Computed values

* amorphous In-Ga-Zn oxide (In:Ga:Zn = 2:1:3), O atom (bonded to 2 In, 1 Ga and 1 Zn; 2.85 Å from the defect) at an O vacancy with two H 3.6 and 3.9 Å away (charge +2; as one H on metal and a hydroxyl; the missing O was bonded to 1 In and 3 Zn; the metals nearest to the vacant site are Zn at 1.7 Å, Zn at 2.2 Å, Zn at 2.2 Å, In at 2.5 Å and Zn at 3.0 Å): LAK on r2SCAN geometries (remark: such values missed their lab check; a learned potential made the glass) ¹⁷O quadrupole coupling constant (C_Q) 1.29 MHz